Mg2Hg3Se3Te2 (space group R3m) | PET-OMAD-S+D3(BJ) (machine-learned potential) (remark: without LO-TO splitting) | highest phonon wavenumber at q = 0 (without LO–TO splitting) 311 cm^-1
Ga2TaNbO8 (space group Cmmm) | r2SCAN (remark: without LO-TO splitting) | highest phonon wavenumber at q = 0 (without LO–TO splitting) 831 cm^-1
Sn2GeSi5 (space group P3m1) | GFN1-xTB (tight binding) (remark: without LO-TO splitting) | highest phonon wavenumber at q = 0 (without LO–TO splitting) 408 cm^-1
SrLa2SnO6 (space group R3), pressurized to 4 GPa | PBEsol (remark: without LO-TO splitting) | highest phonon wavenumber at q = 0 (without LO–TO splitting) 610 cm^-1